At the r²SCAN molecular dynamics level, the recoil ejection of SiH from the surface of 2×1 reconstructed Si₀.₅Ge₀.₅(100) surface, each dimer atom bearing one H, with O added at a density of 3.3 per square nanometre (simulated at 0 K in a 1.22 nm² cell, one trajectory: SiH (1 Si-Ge and 2 Si-O bonds to the surface, Si 1.36 Å below the highest atom) kicked as a whole along the outward normal with 15.58 eV) shows a kinetic energy of the SiH along the normal (at 5.35 fs) of 13.46 eV, a kinetic energy of the SiH along the normal (at 11.46 fs) of 9.44 eV, a kinetic energy of the SiH along the normal (at 17.97 fs) of 6.37 eV, a kinetic energy of the SiH along the normal (at 26.84 fs) of 4.11 eV, a kinetic energy of the SiH along the normal (at 37.93 fs) of 2.62 eV and a kinetic energy of the SiH along the normal (at 49.78 fs) of 1.86 eV.